## MoSi2-type Ti2Pd, (101) face, 8.8 Å thick film
HSE results
WF: 3.2 eV

## Na2NiPbO4 in P2/m, F_O (next to 3 Na, 2 Ni and 1 Pb), F doping level: 6.25%
r²SCAN results
M_tot per cell: 8.944 μ_B
max. atomic spin moment m_s: 1.686 μ_B

## wurtzite gallium monophosphide in P63mc, Ti_Ga, 1-in-18 replacement
r²SCAN results
remark: doubtful: the run may have ended in a false, metastable or unconverged electronic or spin state
theoretical electronic gap between occupied and empty levels: 0.000 eV

## ZrCoPt2, slab cut parallel to the (100) plane, approximately 8 Å in thickness, {110}-oriented with respect to the parent tetragonal axes
BEEF-vdW results
theoretical electronic band gap: 0.0 eV

## Hg2Ge2PAs3 in C2
r²SCAN results
lattice parameter a: 12.66 Å
lattice parameter b: 5.928 Å
c: 5.898 Å
cell angle beta (conventional cell): 117.1 deg

## Mg5VO6 in C2/m, neutral Mg vacancy (site 3 of 3), 36-atom cell
DSH results
theoretical electronic gap between occupied and empty levels: 2.748 eV
M_tot per cell: 7 μ_B
max. atomic spin moment m_s: 2.375 μ_B

## In2GeSTe2 in I4mm, (110) surface, 8.9 Å film
r²SCAN+SOC results
remark: doubtful: the cell's symmetry or starting geometry may have kept it from a lower structure
mean density of states in a window of roughly ±0.2 eV centred on E_F: 0.356 states/eV per atom

## Mg5BeNiO8 in Immm
r²SCAN results
bulk modulus: 159 GPa